Computed values

compound & system & functional & remark & result \\
\hline
Ca adatom on free-standing h-BN monolayer with one 90°-rotated bond (Stone-Wales defect) & transition state for permeation through the layer & r²SCAN+rVV10 & the atom heals the defect & height relative to the layer mid-plane (negative below) -2.17 Å; atoms-in-molecules (AIM) charge on Ca 0.84 e; local magnetic moment on the Ca atom from Hirshfeld partitioning 0.53 μ_B; M_tot 0.0 μ_B; shortest Ca-N distance 2.44 Å; shortest Ca-B distance 2.49 Å \\
gaseous YCl3(thf) & name: trichloro(tetrahydrofuran)yttrium & G0W0@ωB97X-D3(BJ)//ωB97X-D3(BJ) & not checked against measurements & negative of the energy of occupied level 7 relative to vacuum, counted from the highest, degenerate levels grouped 13.7 eV; negative of the energy of occupied level 8 relative to vacuum, counted from the highest, degenerate levels grouped 14.1 eV; negative of the energy of occupied level 9 relative to vacuum, counted from the highest, degenerate levels grouped 14.4 eV; negative of the energy of occupied level 10 relative to vacuum, counted from the highest, degenerate levels grouped 15.7 eV; negative of the energy of occupied level 11 relative to vacuum, counted from the highest, degenerate levels grouped 16.4 eV; negative of the energy of occupied level 12 relative to vacuum, counted from the highest, degenerate levels grouped 16.6 eV \\
[Te(C6H6O7)(OH)2(H2O)] in water & distorted octahedral, singlet, ligand bound by 1 alcohol O and 2 carboxyl O, protonated at carboxyl O ×2; ligand, in any protonation state: citrate & B3LYP-D4/C-PCM with no outer waters & - & r(O–H) for the most positive H 0.977 Å; zero-point vibrational energy (ZPVE) 472.8 kJ/mol; number of atoms directly bonded to the tellurium atom 6 \\
bare (111)-oriented rhodium surface & N atom (in C2H6N; bonded to 2 C, and to 2 Rh of the surface) of the adsorbed product of the step SiMe3(NMe2) → SiMe3* + NMe2*, adsorption density 1.01 nm⁻² & r²SCAN+rVV10 & the product may have lower forms & smallest bond length d(N–C) 1.46 Å; maximum N–C bond length 1.47 Å; distance from N to the nearest surface Rh atom 2.08 Å; maximum bond length r_max(N–Rh_surf) 2.09 Å; vertical position with respect to the top non-H surface atom prior to adsorption 1.8 Å \\
gas-phase proton-transfer reaction TaF4I + HI → TaF3I2 + HF & - & transition-state theory with Eckart tunneling on CCSD(T)//ωB97X-D3(BJ) & the same calculation in ωB97M-V missed its lab check on rates; its basis overbinds saddles with such heavy atoms, so the barrier is probably too low & log10 of the high-pressure-limit rate constant (cm³ molecule⁻¹ s⁻¹) at 100 °C -18.9; log10 of the high-pressure-limit rate constant (cm³ molecule⁻¹ s⁻¹) at 200 °C -17.8; log10 of the high-pressure-limit rate constant (cm³ molecule⁻¹ s⁻¹) at 300 °C -17.1; log10 of the high-pressure-limit rate constant (cm³ molecule⁻¹ s⁻¹) at 400 °C -16.5 \\
hafnon (HfSiO4) & pair made of Si on the Hf site and H at an interstitial site, charge state -1 & r²SCAN & such values missed their lab check & initial-state ΔBE(O 1s) vs. defect-free crystal (single atom at r = 2.0 Å from defect center) 0.78 eV; initial-state O 1s core-level binding-energy shift relative to the perfect crystal (single atom 2.1 Å from the defect center, lower value of the 2 inequivalent sites at that distance) 0.82 eV; initial-state O 1s core-level shift (CLS, binding-energy scale) from pristine bulk for one atom in the shell 2.1 Å from the defect center, higher in value of the shell's 2 site classes 0.93 eV; initial-state ΔBE(O 1s) vs. defect-free crystal (single atom at r = 2.3 Å from defect center) -1.56 eV; initial-state O 1s core-level binding-energy shift relative to the perfect crystal (single atom 2.4 Å from the defect center, lower value of the 2 inequivalent sites at that distance) -1.66 eV; initial-state O 1s core-level shift (CLS, binding-energy scale) from pristine bulk for one atom in the shell 2.4 Å from the defect center, higher in value of the shell's 2 site classes -0.86 eV \\
amorphous Ga-Zn-O with Ga:Zn = 1:1 & O atom (bonded to 2 Ga and 1 Zn; to 1 Ga and 2 Zn without the defect; 1.91 Å from the defect) at an O vacancy (charge +2; the missing O was bonded to 3 Ga; nearest metals Ga at 1.8 Å, Ga at 2.2 Å, Ga at 2.5 Å, Zn at 2.9 Å and Zn at 3.8 Å) & r²SCAN & such values missed their lab check; a learned potential made the glass; includes a lasting rearrangement of the glass & ¹⁷O quadrupolar coupling constant C_Q 4.62 MHz; asymmetry parameter of the nuclear quadrupole interaction 0.17 \\
amorphous In-Ga-Zn-O (In:Ga:Zn = 3:2:1) & O atom (bonded to 3 In and 1 Zn at 1.97 to 2.39 Å), pristine, quenched model 8 & r²SCAN with semicore states & such values missed their lab check; a learned potential made the glass; the sign means little, as η is near 1 & ¹⁷O quadrupolar coupling constant C_Q -2.00 MHz \\
a single W adatom at an A step (with a square microfacet) of Ir(111) & - & transition-state theory on r²SCAN+rVV10 & this method missed its lab check on barriers & periphery-diffusion hopping rate per path along the foot of the step at 25 °C 1.3e-10 s⁻¹; periphery-diffusion hopping rate per path along the foot of the step at 100 °C 4.1e-06 s⁻¹; periphery-diffusion hopping rate per path along the foot of the step at 250 °C 0.57 s⁻¹; periphery-diffusion hopping rate per path along the foot of the step at 400 °C 410 s⁻¹ \\
cleavage of the Si–O bond by aqueous HF2⁻ in the Si(OSiH3)F2-OSiH3 cluster model of SiO2 & 4 additional explicit water molecules, 1 M etchant, associative mechanism & r²SCAN-D4/SMD//B3LYP-D4 & this method missed its lab check & relative free energy of the product complex (PC) at 25 °C, with the sum of the isolated reactants set to zero -9.4 kJ/mol \\
amorphous In-Ga-Zn-O (In:Ga:Zn = 2:3:1) & O atom (bonded to 1 In and 2 Ga; 3.07 Å from the defect) at an O vacancy (charge +2; the missing O was bonded to 2 Ga and 1 Zn; nearest metals Zn at 2.2 Å, In at 2.5 Å, Ga at 2.7 Å, Ga at 3.0 Å and Zn at 3.2 Å) & LAK on r²SCAN geometries & such values missed their lab check; a learned potential made the glass & ¹⁷O quadrupolar coupling constant C_Q 5.65 MHz \\
single Se atom on a pristine freestanding 1H-WSe2 monolayer & - & rev-vdW-DF2 on r²SCAN+rVV10 geometries & r2SCAN+rVV10 missed the one such barrier measured; bonds of the sheet break open; new bonds form within the sheet; the top is a crossing of two spin states, not a saddle; changing places with one of the sheet's atoms may be far easier; partly strain, at r2SCAN+rVV10's lattice constant & TS energy for crossing the sheet (free-atom reference) 3.75 eV \\
Si substituting for Ru at the coincidence interface of RuAl(110) with Ti(0001) & one solute atom per 1.26 nm², matched at 10:18 surface cells, rotated by 5.3°, Ti strained by -2.2% and -4.2% & r²SCAN & not checked against measurements; an idealized interface, with no sites tried inside the Ti & energy change on moving the solute from a substitutional site in bulk RuAl to the most stable segregation site 0.03 eV \\
Ge–Si bond oxidation reaction between GeH(SiH3)2-SiH3 (cluster representation of SiGe) and the aqueous H2O2/HF system & multi-step oxidation pathway, 3 extra explicit waters, 1 mol L⁻¹ pre-associated etchant & B3LYP-D4/C-PCM & this method missed its lab check; ωB97M-V's barriers for Ge and SiGe are far above those from measured etch rates & increase in Gibbs energy at 25 °C across the pair of points setting the barrier in ωB97M-V 121.9 kJ/mol \\
amorphous In-Ga-Zn-O (In:Ga:Zn = 5:1:3) & H atom (neighbours In at 1.77 Å (which has 4 O), In at 2.00 Å (5 O); nearest O at 2.24 and 2.40 Å) at interstitial H (charge -1; as H on metal; nearest metals In at 1.8 Å, In at 2.0 Å, Zn at 2.5 Å, Zn at 2.7 Å and In at 2.9 Å) & r²SCAN & such values missed their lab check, which had only other elements; a learned potential made the glass; usually not the lowest form at this charge & NQCC C_Q for ²H 0.056 MHz; asymmetry parameter of the nuclear quadrupole interaction 0.31 \\
Si2H6* → SiH3SiH2* + H* step on Ni-terminated δ-Ni2Si(100), indexed with b < a < c, at an Si precoverage of 13.4 nm⁻² & 1.05 nm² of surface per periodic cell & RPBE//rev-vdW-DF2 & the surface itself rearranges & Ea,rev (from separately adsorbed products) 2.02 eV; ETS relative to the gas-phase reactant 0.87 eV \\